B6Nb2Ti3 (Cmmm) | DFT (r2SCAN) | Ti 3d PDOS at EF (states/eV/Ti atom): 0.56 | Nb 4d PDOS at EF (states/eV/Nb atom): 0.58 | B 2p PDOS at EF (states/eV/B atom): 0.062
HfCuP2 (P4/nmm) | DFT (r2SCAN) | Hf 5d PDOS at EF (states/eV/Hf atom): 0.66 | Cu 3d PDOS at EF (states/eV/Cu atom): 0.060 | P 3p PDOS at EF (states/eV/P atom): 0.13
AlRh5Ti2 (Pbam) | DFT (r2SCAN) | Ti 3d PDOS at EF (states/eV/Ti atom): 0.31 | Rh 4d PDOS at EF (states/eV/Rh atom): 0.62 | Al 3p PDOS at EF (states/eV/Al atom): 0.19
β-iron monoboride (Pnma) | DFT (r2SCAN) | Fe 3d PDOS at EF (states/eV/Fe atom): 0.69 | B 2p PDOS at EF (states/eV/B atom): 0.11
CaMg2Rh (Cmcm) | DFT (r2SCAN) | Ca 3d PDOS at EF (states/eV/Ca atom): 0.36 | Rh 4d PDOS at EF (states/eV/Rh atom): 0.34
AlHf3O (Cmcm) | DFT (r2SCAN) | Hf 5d PDOS at EF (states/eV/Hf atom): 0.65 | Al 3p PDOS at EF (states/eV/Al atom): 0.16 | O 2p PDOS at EF (states/eV/O atom): 0.087
CsPtSe3U (Cmcm) | r2SCAN+rVV10 | Pt 5d PDOS at EF (states/eV/Pt atom): 0.52 | U 6d PDOS at EF (states/eV/U atom): 0.13 | U 5f PDOS at EF (states/eV/U atom): 1.22 | Se 4p PDOS at EF (states/eV/Se atom): 0.18
Au2Ba2P (C2/m) | r2SCAN+rVV10 | Ba 5d PDOS at EF (states/eV/Ba atom): 0.52 | Au 5d PDOS at EF (states/eV/Au atom): 0.059 | P 3p PDOS at EF (states/eV/P atom): 0.44
Ag2Ca2Ge2Sr (R-3m) | DFT (r2SCAN) | Sr 4d PDOS at EF (states/eV/Sr atom): 0.12 | Ca 3d PDOS at EF (states/eV/Ca atom): 0.17 | Ag 4d PDOS at EF (states/eV/Ag atom): 0.020 | Ge 4s PDOS at EF (states/eV/Ge atom): 0.001 | Ge 4p PDOS at EF (states/eV/Ge atom): 0.10
Sc2FeCu (P4/mmm) | DFT (r2SCAN) | Sc 3d PDOS at EF (states/eV/Sc atom): 0.73 | Fe 3d PDOS at EF (states/eV/Fe atom): 1.39 | Cu 3d PDOS at EF (states/eV/Cu atom): 0.10
AgSe4Y6 (Cmcm) | r2SCAN+rVV10 | Ag 4d PDOS at EF (states/eV/Ag atom): 0.084 | Y 4d PDOS at EF (states/eV/Y atom): 0.83 | Se 4p PDOS at EF (states/eV/Se atom): 0.080
As4SSn5 (I4/mmm) | DFT (r2SCAN) | Sn 5s PDOS at EF (states/eV/Sn atom): 0.17 | Sn 5p PDOS at EF (states/eV/Sn atom): 0.22 | As 4s PDOS at EF (states/eV/As atom): 0.029 | As 4p PDOS at EF (states/eV/As atom): 0.38 | S 3p PDOS at EF (states/eV/S atom): 0.18
As2Ca3Rh (Pnma) | DFT (r2SCAN) | Ca 3d PDOS at EF (states/eV/Ca atom): 0.13 | Rh 4d PDOS at EF (states/eV/Rh atom): 0.76 | As 4s PDOS at EF (states/eV/As atom): 0.014 | As 4p PDOS at EF (states/eV/As atom): 0.30
Pt9RhZr2 (P4/mmm) | DFT (r2SCAN) | Zr 4d PDOS at EF (states/eV/Zr atom): 0.25 | Rh 4d PDOS at EF (states/eV/Rh atom): 2.05 | Pt 5d PDOS at EF (states/eV/Pt atom): 0.60
B3Mo5 (I4/mcm) | DFT (r2SCAN) | Mo 4d PDOS at EF (states/eV/Mo atom): 0.67 | B 2p PDOS at EF (states/eV/B atom): 0.11
ordered Hf0.5Ti0.5Rh (Fm-3m) | DFT (r2SCAN) | Hf 5d PDOS at EF (states/eV/Hf atom): 0.68 | Ti 3d PDOS at EF (states/eV/Ti atom): 1.72 | Rh 4d PDOS at EF (states/eV/Rh atom): 0.81